First-principles data

Task: estimate the LAK result for F_i in an a-HfO<sub>2</sub> stack with TiN(001) electrodes on both sides (N = 8.6×10¹³ cm⁻², 1.7 Å from the electrode's outermost plane at interface 1) (remark: one site in one model; includes a wider rearrangement of the stack; not checked against measurements).
Answer: E<sub>form</sub> (E<sub>F</sub> = electrode Fermi level, μ referenced to molecular F<sub>2</sub>) -4.57 eV